Calculated properties

Compound; Space group; System; Method; Remark; ΔE_f [eV]
Zr2PdGe2; P4/mbm; neutral germanium on the palladium site, 30-atom cell, from the pure elements; MACE-MPA-0 (machine-learned potential); -; 1.2
MgBeCd2Te4; Cm; neutral cadmium vacancy (site 2 of 2), 48-atom cell, from the pure elements; DFT-HSE06; doubtful: it includes the strain energy of another functional's geometry; 3.2